When Sc-site W at the [001] symmetric tilt Σ5 (310) boundary in the L1₂ intermetallic Al₃Sc (1 solute atom per 1.06 nm²) is calculated with DFT-PBEsol (remark: not checked against measurements), the lowest segregation energy, referenced to a substitutional site in bulk Al₃Sc (negative values favour segregation) is -0.74 eV.